We ran r²SCAN on a complex of Ba substituting for Hf and F at an interstitial site in baddeleyite-type HfO2 (charge -3, on the O site with 3 Hf at 2.04 to 2.14 Å) and found that its Bader charge of one O atom 3.7 Å from the defect center is -1.33 e and its mean QTAIM charge q(O) of 2 atoms 4.0 Å from the centre of the defect is -1.35 e. We ran r2SCAN + transition-state theory with a kT/h prefactor on V_O near the SiO2/Si0.5Ge0.5(001) interface, Si0.5Ge0.5 strained to Si (5.7 Å into the amorphous SiO2 from interface 1, total charge +1, reaction: Si-H-Si → Si-Si + H on a nearby anion) (remark: one path at one site in one model; the products have a lower arrangement; not checked against measurements) and found that its log10 of the ZPE-corrected reverse rate constant in s⁻¹ at 125 °C is -3.2 and its log10 of the ZPE-corrected reverse rate constant in s⁻¹ at 400 °C is 3.6. We ran GGA-PBEsol on Y on Ta's site at the ⟨100⟩ edge dislocation in Ta in Im-3m (Burgers vector ⟨100⟩, line along ⟨011⟩, glide plane (011), one defect per 9.3 Å of line) and found that its Y nearest-neighbour distance in bulk is 2.94 angstrom and its q_Löwdin(Y), bulk is -0.34 e. We ran r2SCAN+rVV10//rev-vdW-DF2 on Ir(CH2CHCH2)(CO)3(ads) → Ir(CH2CCH2)(CO)3(ads) + H(ads) on Ir(211) at a H precoverage of 5.5 nm⁻² (1.82 nm² cell) (remark: the same calculation in rev-vdW-DF2 missed its lab check on clean surfaces' barriers; an adsorbed state may be short-lived; it may split as it lands) and found that its activation barrier relative to the adsorbed reactant is 0.12 eV. When the splitting of adsorbed CH3OH into adsorbed CH2OH and one hydrogen adatom on the silicon-terminated (210) face of HfSi (axis lengths b < c < a) is calculated with optB88-vdW//rev-vdW-DF2 (remark: not checked against measurements), the ΔE_rxn (species adsorbed separately) is 0.74 eV. We ran DLPNO-CCSD(T)/CBS//B3LYP-D4 plus ωB97M-V/SMD solvation on the aqueous cleavage of the Si-O bond of SiH2(GeH3)-OH (a cluster model of SiGe) by water (3 further explicit waters, in pure water, associative path) (remark: this method missed its lab check) and found that its Δ‡G at 25 °C (greatest increase from the reactants or any preceding local minimum) is 106.5 kJ/mol and its lg(k/s⁻¹) per bond from Eyring theory in pure H2O at 25 °C is -5.9. We ran binary-encounter-Bethe (BEB) theory on G0W0 levels//ωB97X-D3(BJ) on gaseous InMe2(OSiMe3) (name: dimethyl(trimethylsiloxo)indium) (remark: not checked against measurements) and found that its total ionization cross section at an incident electron energy of 70 eV is 25.9 Å², its total ionization cross section at an incident electron energy of 100 eV is 25.2 Å², its total ionization cross section at an incident electron energy of 200 eV is 20.0 Å², its total ionization cross section at an incident electron energy of 500 eV is 11.9 Å² and its total ionization cross section at an incident electron energy of 1000 eV is 7.22 Å². We ran PBE0-D3(BJ)//ωB97X-D3(BJ) on gaseous V(SMe)4 (name: tetrakis(methanethiolato)vanadium) (remark: not checked against measurements; the double hybrid and the other functionals disagree) and found that its vertical IE is 7.81 eV and its adiabatic ionization energy (AIE) is 7.40 eV. When Se substituting for As in zinc-blende AlAs (charge +1, atom: Al with 3 As at 2.44 Å and 1 Se at 2.55 Å, 2.6 Å from the defect) is calculated with PBEsol ΔSCF on r2SCAN geometries (remark: such values missed their lab check, which had only other elements; one k-point can split like atoms by about 0.3 eV), the Al 2p binding energy shift with respect to the pristine bulk is 0.71 eV. We ran ωB97X-D3(BJ) on the transition state for gas-phase oxidative addition of CH3OH to Pt(CH3)2(CO) to give PtH(CH3O)(CH3)2(CO) (singlet path) and found that its bond-breaking O···H distance is 1.71 angstrom, its Mayer bond order of the scissile oxygen–hydrogen bond is 0.20, its incipient Pt–O bond distance is 2.08 angstrom, its Pt–O Mayer bond order (forming bond) is 0.52, its incipient Pt–H bond distance is 1.54 angstrom and its Pt–H Mayer bond order (forming bond) is 0.81. We ran r²SCAN on N on O's site next to Si on Ga's site in InGaZnO4 in P2/m (with its cations ordered, on the O site with 2 Ga + 2 Zn neighbours at a mean 2.03 Å, net spin 1 μB at charge +1 and 0 μB at charge 0) (remark: such energies were too low in their lab check) and found that its vertical photoionization energy for hole emission from charge state +1 is 1.76 eV. When a free-standing 1.21 nm thick (100) film of Ni in Fm-3m (7 atomic layers, 300 K, current along [001]) is calculated with RPBE on rescaled PBEsol geometries (remark: not checked against measurements), the ballistic conductance per unit width at E − EF = -0.2 eV is 23.9 G₀/nm, the ballistic conductance per unit width at E − EF = -0.1 eV is 25.0 G₀/nm, the ballistic conductance per unit width at E − EF = +0.1 eV is 23.6 G₀/nm and the ballistic conductance per unit width at E − EF = +0.2 eV is 20.7 G₀/nm. When a Si atom (bonded to 4 Si at 2.36 to 2.38 Å; 5.6 Å from the defect's centre; 1.7 Å into the Si from the Si/SiO2 interface at the channel's upper face) at interstitial H (charge 0; spin moment 1 μB; 1.4 Å into the amorphous SiO2 from the Si/SiO2 interface at the channel's upper face) in a stack of HfO2/SiO2 gate stack on Si(001) is calculated with HSE (remark: one small model of the interface), the ground-state Si partial charge from intrinsic atomic orbitals is -0.17 e. When the gas-phase abstraction Co(EtCp)2 + CH3 → Co(cyclo[C(CHCH3)CHCHCHCH])(EtCp) + CH4 is calculated with ωB97X-D3(BJ), the internuclear separation of the reacting C–H bond in the first reactant is 1.10 angstrom, the Mayer bond order of the reacting C-H bond in the first reactant is 0.94, the Co partial charge in the first reactant (Hirshfeld scheme) is 0.11 e and the Hirshfeld partial charge on C at the reaction center of the first reactant is -0.07 e. When rutile TiO2 with 1 Ti replaced by Gd and 1 interstitial hydrogen in a supercell of 16 formula units (lowest arrangement found, stress-free, space group P1) is calculated with HSE06 on r2SCAN+rVV10 geometries (remark: not checked against measurements; the rutile cell can't hold a distortion that may lower it; 4f levels left out), the calculated band gap Eg is 3.50 eV. We ran r2SCAN ΔSCF on r2SCAN+rVV10 geometries on a C atom (in C8H21HfO4; bonded to 2 H, O and C; C-O 1.45 Å, C-C 1.51 Å) of reacted Hf(OEt)4 (turned into C8H21HfO4 (with H from the slab, on Ru)) on Ru(0001) slab with H adatoms in threefold fcc sites at full monolayer coverage (coverage 0.63 per nm²) (remark: not checked against measurements; other products may be lower) and found that its core-level C 1s binding-energy shift (relative to C bonded to 2 H, O and C in gaseous Hf(OEt)4, after adding the adsorbate-free surface's work function) is -0.35 eV, its initial-state part of the C 1s shift (relative to C bonded to 2 H, O and C in gaseous Hf(OEt)4, after adding the adsorbate-free surface's work function) is 1.20 eV and its final-state (screening) part of the C 1s shift (relative to C bonded to 2 H, O and C in gaseous Hf(OEt)4, after adding the adsorbate-free surface's work function) is -1.55 eV. When the reaction Hf* + 4 F* + CO(g) → HfF4(CO)(g) at the added Hf atom (originally bonded to 6 F) on HfF4(100) plus one HfF4 unit (1.52 nm² cell) is calculated with r2SCAN+rVV10 (remark: not checked against measurements), the ΔE_rxn per atom removed (overall reaction) is 1.75 eV. When an O atom (bonded to 2 Ga and 1 Zn; 2.75 Å from the defect) at interstitial H (charge -1; as H on metal; nearest metals Ga at 1.7 Å, Zn at 1.7 Å, Ga at 3.0 Å, Ga at 3.1 Å and Ga at 3.2 Å) in amorphous Ga-Zn oxide (Ga:Zn = 5:1) is calculated with r²SCAN (remark: such values missed their lab check; a learned potential made the glass; usually not the lowest form at this charge; includes a lasting rearrangement of the glass), the ¹⁷O quadrupolar coupling constant C_Q is 4.89 MHz and the EFG tensor asymmetry is 0.49. When an N atom (in C6H16NSi; bonded to 2 C and Si, and to Al of the surface) of reacted SiH3(NiPr2) (split into C6H16NSi (on Al and N) and H (on Al)) on clean AlN(10-10) slab (coverage 1.08 per nm²) is calculated with r2SCAN+rVV10 (remark: other products may be lower), the nitrogen–carbon bond length is 1.54 angstrom, the nitrogen–silicon bond length is 1.87 angstrom, the adsorbate–surface N–Al bond length is 2.09 angstrom and the height z (z = 0 at the top heavy atom of the adsorbate-free surface) is 1.9 angstrom. When an N atom (in C4H13N2Si; bonded to H, C and Si; donating an H bond to N) of the adsorbed product of the step N-SiH2(NHtBu)* + NH2 → N-SiH(NH2)(NHtBu)* + H (earlier: SiH2(NHtBu)2 binds at N-H and loses NHtBu as tBuNH2) on β-Si3N4(0001) (6.0 NH2/nm², 6.0 NH/nm²) (coverage 0.67 per nm²) is calculated with r2SCAN ΔSCF on r2SCAN+rVV10 geometries (remark: its lab check passed, but had no case like this; the product may have lower forms), the EB(N 1s) (adsorbate-free surface E_vac = 0, calibrated to one experimental line) is 401.96 eV, the N 1s binding energy shift relative to the substrate peak is 1.54 eV, the N 1s core-level shift excluding final-state screening, relative to the same line of the substrate is 0.83 eV and the final-state (screening) contribution to the N 1s binding energy shift from the substrate line is 0.71 eV. When a complex of N at an interstitial site and a Ca vacancy in CaSi2 in R-3m (in a hole beside the vacant site) is calculated with r²SCAN (remark: probably only metastable against splitting into two defects), the relaxation volume in a 192-site supercell is 0.4 Å3, the nearest defect atom–Si distance is 1.78 angstrom, the offset of the N atom from the centre of the vacant lattice site is 4.00 angstrom and the net atomic charge of the N defect atom from Bader analysis is -2.32 e. We ran r²SCAN on Si3Ge (space group P-4m2) in which In replaces 3.12% of the Ge atoms (3.8×10²⁰ cm⁻³) (ordered alloy, periodic array of neutral dopants, at the undoped r2SCAN lattice, no spin-orbit coupling) (remark: not checked against measurements) and found that its VBM shift upon doping, with host-core alignment is 0.125 eV, its spectral weight retained by the valence band edge is 84 %, its fraction of the valence band edge state on indium is 6.2 %, its conduction-band shift ΔEc relative to the undoped crystal, aligned at the host cores is 0.025 eV, its retained spectral weight at the conduction band minimum (CBM) is 98 % and its proportion of the CBM wavefunction residing on In is 1.1 %. When Al on C's site next to Al on C's site in C in Fd-3m (charge +1, spin 1/2, about Cs symmetry, nucleus: C with 4 C at 1.53 to 1.54 Å, 2.4 Å from the atom with the most spin, mean of 2 alike) is calculated with DD-PBE0 on HSE06 geometries, the A_iso(¹³C) is 14.6 MHz, the ¹³C anisotropic hyperfine parameter b (A∥ = a + 2b) is 4.96 MHz and the ∫(ρ↑ − ρ↓) dV over the atom's Voronoi cell is 0.034 electrons. When the reactant complex for gas-phase oxidative addition of PH3 to RhCl(CO) to give RhH(PH2)Cl(CO) (triplet) is calculated with ωB97M-V//ωB97X-D3(BJ) (remark: not checked against measurements), the enthalpy relative to the separated reactants at 298 K is -83.5 kJ/mol.